Formula & Space group & Case & Functional & Remark & Result \\
\hline
Pd5Cu5B2 & F-43m & neutral O interstitial, 24-atom cell, from the pure elements & r²SCAN & - & defect formation energy 0.09 eV \\
InSbSnS & #160 & Hg$_\text{In}$ defect, 1/8 substitution & vdW-DF3-opt1 & - & theoretical E$_{LUMO}$ − E$_{HOMO}$ 0.000 eV \\
Cd5S2Se2Te & Cm & (010) surface, 4.3 Å film & PBEsol & - & IP 5.74 eV \\
TaNb5 & F-43m & - & MACE-MPA-0 (machine-learned potential) & - & bulk modulus B$_{0}$ 181 GPa \\
V$_{2}$HfSr$_{3}$O$_{9}$ & #164 & H$_\text{i}^{×}$ defect, 30-atom supercell & r²SCAN & - & largest host-atom relaxation distance 0.204 angstrom \\
Ti2VSn & - & (110) film, about 12 Å thick (on the ordered crystal's own axes), with Pb for the outermost Sn & PBEsol & - & average DOS within approximately ±0.2 eV of the Fermi level 1.161 states/eV per atom; spin polarisation of the electronic states near the Fermi level -13.73 %; maximum local spin moment 0.763 μB \\
Bi$_{2}$SnGa$_{2}$ & #139 & - & SOGGA11 & - & average DOS within approximately ±0.4 eV of the Fermi level 0.525 states/eV per atom \\
La3B2N4 & Immm & O substituting for N, 1 in 16 & PBEsol & - & average DOS within approximately ±0.4 eV of the Fermi level 0.159 states/eV per atom \\
(010) Fe$_{3}$B surface & #62 & 9.8 Å slab & r²SCAN & - & theoretical bandgap energy 0.00 eV \\
ScBiSe & P4/nmm & neutral Bi-on-Se antisite, 24-atom cell, from the pure elements & r²SCAN & - & defect formation energy 2.14 eV \\
(001) CuZrSi surface & #62 & 10.8 Å slab & r2SCAN+SOC & - & workfunction 3.37 eV \\
Ag2In3Bi & Fmm2 & - & HSE06 & - & average DOS within approximately ±0.4 eV of the Fermi level 0.365 states/eV per atom \\
AlGa$_{5}$Sb$_{6}$ & #25 & H$_\text{i}^{×}$ defect, supercell size: 24 atoms, reference: pure elements & r2SCAN+D4 & doubtful: it includes the strain energy of another functional's geometry & defect formation energy 1.52 eV \\
AlTi$_{2}$C & #160 & Al$_\text{Ti}^{×}$ defect (site 1 of 2), 64-atom supercell & r2SCAN-L & - & average DOS within approximately ±0.4 eV of the Fermi level 0.436 states/eV per atom \\
(100) ZnCu$_{3}$Ni$_{4}$ surface & #139 & 9.9 Å slab & r²SCAN & - & surface energy 2.01 J/m^2 \\
(10$\bar{1}$1) ilmenite SnZnO$_{3}$ surface & - & 8.7 Å slab & HISS & doubtful: it includes the strain energy of another functional's geometry & surface energy 1.88 J/m^2 \\
Nb$_{2}$TaKRb$_{2}$O$_{9}$ & #156 & - & N12 & - & ε$_{∞}$ (isotropic average) 4.982; directionally averaged long-wavelength refractive index 2.232; signed birefringence (n$_{ε}$ − n$_{ω}$) -0.111 \\
Ga$_{4}$InBP$_{6}$ & #1 & - & M08-SO & - & theoretical widest gap in the density of states around E$_{F}$ 3.330 eV; theoretical E$_{LUMO}$ − E$_{HOMO}$ 3.330 eV \\
(11$\bar{2}$0) Sn$_{2}$AgSb surface & #166 & 8.4 Å slab & r²SCAN & - & workfunction 4.30 eV \\
MoNbV$_{2}$Te$_{8}$ & #25 & Hf$_\text{V}$ defect (site 1 of 2), 1/4 substitution & r2SCAN+rVV10 & - & a 3.671 angstrom; lattice constant b 13.72 angstrom; unit cell dimension c 6.352 angstrom; mean dopant-site bond length (CN = 6) 2.823 angstrom; lattice volume change on a per-atom basis 1.906 % \\
(100) Ni$_{2}$PtRu$_{3}$ surface & #51 & 5.6 Å slab & r²SCAN & - & workfunction 4.90 eV \\
ScZrTiAl & P4/nmm & (100) surface, 6.2 Å film & MACE-MPA-0 (machine-learned potential) & - & surface energy 1.49 J/m^2 \\
(110) HgCd$_{2}$SSe$_{2}$ surface & #36 & 12.8 Å slab & PBEsol & - & surface energy 0.25 J/m^2 \\
Au$_{2}$Pd$_{16}$Mg$_{9}$Ca$_{9}$Si$_{18}$ & #1 & middle one of the dopant pairs & r²SCAN & doubtful & pair association energy (negative favors association) 0.026 eV \\
BiSb$_{3}$S$_{2}$Te$_{4}$ & #6 & two-dimensional structure, layer number N = 1 & TASK & doubtful & electron affinity 3.68 eV \\
Np$_{4}$SO$_{3}$ & #221 & - & PBEsol+U & doubtful & average DOS within approximately ±0.4 eV of the Fermi level 0.526 states/eV per atom; spin polarisation of the electronic states near the Fermi level 28.90 % \\
(100) NbZrSb surface & #62 & 11.0 Å slab & HSE06 & - & average DOS within approximately ±0.2 eV of the Fermi level 0.507 states/eV per atom \\
Ga5AlNP5 & Pm & neutral P-on-Ga antisite (site 4 of 5), 24-atom cell, from the pure elements & HSE06 & doubtful: it includes the strain energy of another functional's geometry & defect formation energy 2.85 eV \\
Cs2SbOF5 & I4mm & neutral F vacancy (3-fold site), 36-atom cell, from the pure elements & r2SCAN+D4 & - & defect formation energy 4.57 eV \\
Ni$_{3}$PdPt$_{4}$Ge$_{8}$ & #8 & Co$_\text{Ni}$ defect (site 3 of 3), 1/6 substitution & r2SCAN+rVV10 & - & average DOS within approximately ±0.4 eV of the Fermi level 0.280 states/eV per atom \\
Ru$_{2}$CaBGe$_{2}$ & #123 & - & r²SCAN & - & a 4.148 angstrom; unit cell dimension c 5.504 angstrom \\
Sr2Mn4SiGe3 & Amm2 & - & PBEsol & doubtful: it relaxed to a cell whose proportions differ from the given one's by over 8% & total magnetic moment per atom 0.81 Bohr magnetons per atom \\